Simulation summary

perovskite SrTiO3:Zr (1 Zr_Ti per 4 f.u.), stress-free by HSE06 on r2SCAN+rVV10 geometries (remark: not checked against measurements) → formation energy relative to 0.75 perovskite SrTiO3 + 0.25 perovskite SrZrO3 56.6 meV per formula unit